Simulation summary

| Crystal | Space group | Method | Energy offset between the first and second valence bands [eV] |
|---|---|---|---|
| C13H18N2OS | Cc | r²SCAN+rVV10 | 0.04 |
| paranatrolite (Na2Al2Si3O10·3H2O) | - | r2SCAN meta-GGA | 0.00 |
| indium oxide hydroxide | Pmn2_1 | r2SCAN meta-GGA | 0.02 |
| Ba2YNbO6 | Fm-3m | r2SCAN meta-GGA | 0.00 |
| Ca3Ce2HfN6 | C2/m | r2SCAN meta-GGA | 0.08 |
| C10H7N3O5Zn | Cc | r²SCAN+rVV10 | 0.00 |
| Na3As | Fm-3m | r2SCAN meta-GGA | 0.00 |
| LiZnPO4 | R3 | r2SCAN meta-GGA | 0.01 |
| Li2U3O7(PO4)2 | I4_1/amd | r2SCAN meta-GGA | 0.00 |
| CeCuInS3 | Cmcm | r2SCAN meta-GGA | 0.16 |
| Cs2PtI4 | I4/mmm | r²SCAN+rVV10 | 0.04 |
| Rb2Cd2Be3F12 | P213 | r2SCAN meta-GGA | 0.00 |
| Ca4Ta2O9 | P-3c1 | r2SCAN meta-GGA | 0.00 |
| CeTi2O6 | C2/c | r2SCAN meta-GGA | 0.01 |
| RbK2TaSe4 | I-42m | r²SCAN+rVV10 | 0.04 |
| Cu2BeSiSe4 | I-42m | r2SCAN meta-GGA | 0.00 |
| Ac2NSeBr | C2/m | r²SCAN+rVV10 | 0.40 |
| ZrTi2Pt4Sb4 | I-42m | r2SCAN meta-GGA | 0.00 |
| FrRb4I5 | R-3m | r²SCAN+rVV10 | 0.00 |
| C17H17N3O | P2_1 | r²SCAN+rVV10 | 0.00 |
| LiGaW2O8 | P2/c | r2SCAN meta-GGA | 0.00 |
| Ba2Sc2O5 | Pbam | r2SCAN meta-GGA | 0.00 |
| cadmium(II) selenide | R3m | r²SCAN+rVV10 | 0.00 |
| Zn3GeF8 | Cm | r2SCAN meta-GGA | 0.55 |